## MoRu4Co3 (#35)
GGA-PBEsol results
formation energy: 0.06 eV per atom

## GeBi2Se4 (#166)
PET-OMat-S (machine-learned potential) results
formation energy: -0.06 eV per atom

## Ir3RhPt2 (#156)
r2SCAN meta-GGA results
volume: 14.6 Å³ per atom

## AgCuIn2 (#187), in the PdCuIn2 lattice
HSE06 hybrid DFT results
calculated band gap: 0.00 eV